r2SCAN+rVV10 run on cluster of 3 iridium atoms on the bare (001) face of C54 TiSi₂, lowest form found, including any reaction with the surface (remark: this method missed its lab check; may include a change of the surface itself; it reacts with the surface, and a lower structure may well be missing; the thin slab distorts; the surface is metastable, as it has a lower form) finished: energy per atom to break the cluster up completely into isolated adatoms on the surface = -0.53 eV, energy per atom relative to the bulk metal = -1.54 eV
PBEsol run on a 2-atom Ru cluster on W(110), with half a layer of O in threefold hollows (2×1), lowest form found, including any reaction with the surface (remark: the same calculation in r2SCAN+rVV10 missed its lab check; may include a change of the surface itself; it reacts with the surface, and a lower structure may well be missing) finished: energy per atom to break the cluster up completely into isolated adatoms on the surface = 0.08 eV, energy per atom relative to the bulk metal = 1.21 eV
HSE06+D3(BJ)//r2SCAN+rVV10 run on 6-atom niobium nucleus on the surface of monolayer MoTe₂, lowest form found, unreacted with the surface (remark: the same calculation in r2SCAN+rVV10 missed its lab check; rests on an intact structure that is metastable against reacting with the surface) finished: energy per atom to break the cluster up completely into isolated adatoms on the surface = 1.98 eV, fragmentation energy into adsorbed clusters of 4 and 2 atoms = 3.83 eV
RPBE run on Ag(111)-supported Re6 cluster, lowest form found, unreacted with the surface (remark: the same calculation in r2SCAN+rVV10 missed its lab check) finished: energy per atom to break the cluster up completely into isolated adatoms on the surface = 3.19 eV, energy per atom relative to the bulk metal = 2.41 eV, Eb = (E_slab + n E_atom − E_cluster/slab)/n = 4.63 eV, fragmentation energy into adsorbed clusters of 4 and 2 atoms = 5.67 eV, fragmentation energy into adsorbed clusters of 3 and 3 atoms = 6.02 eV